We ran GGA-PBE on Ba2ZnN2 (I4/mmm) and found that its directionally averaged hole effective mass (harmonic mean) is 0.715 m_0.
We ran MACE-MPA-0+D3(BJ) (machine-learned potential) on GaBP₂ (P3m1) (+2% biaxial strain in the (0001) plane) and found that its total energy per atom referenced to zero strain is 5.926 meV atom⁻¹ and its half-trace of the in-plane stress tensor (compression negative) is 3.099 GPa.
When ordered Sc₀.₅Al₀.₅N (P-4m2) (+1.5% biaxial strain in the (100) plane) is calculated with GGA-PBE, the conduction-band effective mass is 0.63 m_0.
When defect chalcopyrite zinc indium selenide is calculated with mBJ, the conduction-band effective mass is 0.20 m_0.